{"compound": "Sc3P2Te", "space_group": "P-3m1", "method": "r2SCAN+rVV10", "modulus of rigidity (G) [GPa]": 64, "elastic modulus [GPa]": 156}
{"compound": "Hf2Nb2Te", "space_group": "P4/nmm", "method": "r2SCAN+rVV10", "modulus of rigidity (G) [GPa]": 39, "elastic modulus [GPa]": 97}
{"compound": "Ba3Si4P6", "space_group": "P21/m", "method": "r2SCAN+rVV10", "modulus of rigidity (G) [GPa]": 36, "elastic modulus [GPa]": 89}
{"compound": "CsW2(NO2)F14", "space_group": "P-1", "method": "r2SCAN+rVV10", "modulus of rigidity (G) [GPa]": 8, "elastic modulus [GPa]": 20}
{"compound": "Lu2IBr5", "space_group": "P4_322", "method": "DFT-r2SCAN", "modulus of rigidity (G) [GPa]": 3, "elastic modulus [GPa]": 7}
{"compound": "full-Heusler LiPd2Si", "method": "DFT-r2SCAN", "modulus of rigidity (G) [GPa]": 50, "elastic modulus [GPa]": 134}
{"compound": "Sr4AlNbO8", "space_group": "P21/c", "method": "r2SCAN+rVV10", "modulus of rigidity (G) [GPa]": 51, "elastic modulus [GPa]": 132}
{"compound": "SiO2", "space_group": "Pm", "method": "DFT-r2SCAN", "modulus of rigidity (G) [GPa]": 29, "elastic modulus [GPa]": 62, "measured": "SiO2 (amorphous, fused quartz): Young's modulus 70 GPa; SiO2 (amorphous, glass): shear modulus 31 GPa"}
{"compound": "CoHf2NbS6", "space_group": "R-3", "method": "DFT-r2SCAN", "modulus of rigidity (G) [GPa]": 46, "elastic modulus [GPa]": 112}
{"compound": "Mn2PtO6", "space_group": "Pnnm", "method": "r2SCAN+U", "modulus of rigidity (G) [GPa]": 108, "elastic modulus [GPa]": 280}
{"compound": "BaCaSi4", "space_group": "I-4m2", "method": "DFT-r2SCAN", "modulus of rigidity (G) [GPa]": 38, "elastic modulus [GPa]": 93}
{"compound": "Y2Mo3O12", "space_group": "C2/c", "method": "DFT-r2SCAN", "modulus of rigidity (G) [GPa]": 34, "elastic modulus [GPa]": 90}
{"compound": "Si4ON4", "space_group": "Pmc2_1", "method": "DFT-r2SCAN", "modulus of rigidity (G) [GPa]": 97, "elastic modulus [GPa]": 249}
{"compound": "CaLa(O2)2F", "space_group": "Cm", "method": "DFT-r2SCAN", "modulus of rigidity (G) [GPa]": 52, "elastic modulus [GPa]": 134}
{"compound": "YNb3O6", "space_group": "Cm", "method": "DFT-r2SCAN", "modulus of rigidity (G) [GPa]": 67, "elastic modulus [GPa]": 170}
{"compound": "Na3AuB3H3", "space_group": "Im-3", "method": "DFT-r2SCAN", "modulus of rigidity (G) [GPa]": 6, "elastic modulus [GPa]": 16}
{"compound": "Li3UF6", "space_group": "P2_1/m", "method": "r2SCAN+U", "modulus of rigidity (G) [GPa]": 36, "elastic modulus [GPa]": 94}
{"compound": "TiTa3", "space_group": "C2/m", "method": "DFT-r2SCAN", "modulus of rigidity (G) [GPa]": 55, "elastic modulus [GPa]": 149}
{"compound": "KCoO2", "space_group": "Pbca", "method": "r2SCAN+U+rVV10", "modulus of rigidity (G) [GPa]": 28, "elastic modulus [GPa]": 72}
{"compound": "NiPdO3", "space_group": "R3c", "method": "r2SCAN+U", "modulus of rigidity (G) [GPa]": 95, "elastic modulus [GPa]": 248}
{"compound": "CaGa2Si2As2", "space_group": "R-3m", "method": "r2SCAN+rVV10", "modulus of rigidity (G) [GPa]": 52, "elastic modulus [GPa]": 127}
{"compound": "Ta2ReB2", "space_group": "P4/mbm", "method": "DFT-r2SCAN", "modulus of rigidity (G) [GPa]": 219, "elastic modulus [GPa]": 534}
{"compound": "Ni2Cu5Be", "space_group": "P4/mmm", "method": "DFT-r2SCAN", "modulus of rigidity (G) [GPa]": 70, "elastic modulus [GPa]": 185}
{"compound": "Be4SeS3", "space_group": "P-43m", "method": "r2SCAN+rVV10", "modulus of rigidity (G) [GPa]": 67, "elastic modulus [GPa]": 162}
{"compound": "Hg2WO5", "space_group": "P1", "method": "DFT-r2SCAN", "modulus of rigidity (G) [GPa]": 19, "elastic modulus [GPa]": 45}
{"compound": "Ca3V2O8", "space_group": "P2_1/c", "method": "DFT-PBEsol", "modulus of rigidity (G) [GPa]": 18, "elastic modulus [GPa]": 48}
{"compound": "GaAl4P5", "space_group": "Cmc2_1", "method": "r2SCAN+rVV10", "modulus of rigidity (G) [GPa]": 51, "elastic modulus [GPa]": 128}
{"compound": "CsY7Bi2Te6", "space_group": "R-3m", "method": "r2SCAN+rVV10", "modulus of rigidity (G) [GPa]": 26, "elastic modulus [GPa]": 67}
{"compound": "CuCrO4", "space_group": "Cmcm", "method": "r2SCAN+U", "modulus of rigidity (G) [GPa]": 40, "elastic modulus [GPa]": 104}
{"compound": "LiMgMn2GeAs", "space_group": "P4/nmm", "method": "DFT-r2SCAN", "modulus of rigidity (G) [GPa]": 39, "elastic modulus [GPa]": 95}
{"compound": "AgCuMgGeTe4", "space_group": "I-4", "method": "r2SCAN+rVV10", "modulus of rigidity (G) [GPa]": 17, "elastic modulus [GPa]": 45}
{"compound": "NaCoPtO4", "space_group": "Pmmn", "method": "DFT-r2SCAN", "modulus of rigidity (G) [GPa]": 43, "elastic modulus [GPa]": 112}